{"compound": "orthorhombic rhodium silicide (RhSi)", "space_group": "Pnma, No. 62", "system": "Re at an interstitial site", "method": "RPBE on r2SCAN geometries", "remark": "not checked against measurements; it pushes an atom of Rh off its site", "solution energy of Re relative to bulk Re [eV]": 3.77}
{"compound": "V_O near the amorphous-Al2O3/ZnO(11-20) interface", "system": "3.9 Å into the ZnO from interface 2, at a site bonded to 4 Zn", "method": "r²SCAN", "remark": "one site in one model; shallow levels aren't counted", "thermodynamically stable charge state for E_F at the ZnO valence band maximum [e]": 2, "charge state with the lowest formation energy for E_F at the CBM of ZnO [e]": 0.00}
{"compound": "Ge-Ge bond-breaking attack of OH⁻(aq) on the GeH2(GeH3)-GeH3 cluster model of germanium", "system": "4 further explicit waters, etchant at 1 mol/L, direct path with no adduct", "method": "PBE0-D3(BJ)/SMD//B3LYP-D4", "remark": "this method missed its lab check; ωB97M-V's barriers for Ge and SiGe are far above those from measured etch rates", "free energy of activation ΔG_act (25 °C, max. rise from reactants or any prior minimum) [kJ mol⁻¹]": 105.9, "base-10 logarithm of the per-bond Eyring rate in s⁻¹ at 25 °C and an etchant concentration of 1 mol L⁻¹": -5.8}
{"compound": "Ru(CH3)Cp(CO)2 adsorbed on Ru(0001) precovered with 7.5 NH per nm²", "system": "1.59 nm² cell", "method": "optB88-vdW//rev-vdW-DF2", "remark": "the same calculation in rev-vdW-DF2 missed its lab check on clean surfaces; the layer has a lower arrangement that the search missed", "E_ad (negative = bound) [eV]": -2.02}